Calculated properties

1. alpha-cristobalite SiO2 (101) surface carrying 4.9 × 10¹⁴ single silanols/cm², band of the torsion of OH bonded to Hf (the lower in wavenumber of 2 such; one mode per cell) at the reacting site after the step O-Hf(C5H5)(NMe2)(OH)* + H2O → O-Hf(C5H5)(OH)2* + HNMe2 (earlier: HfCp(NMe2)3 binds at O-H and loses NMe2 as HNMe2, then H2O replaces the grafted group's NMe2 with OH, releasing HNMe2), 1.6 nm² surface cell: rev-vdW-DF2 (remark: such values missed their lab check in r2SCAN+rVV10; the product may have lower forms; less sure, as it couples to atoms that were held) harmonic vibrational frequency 463 cm-1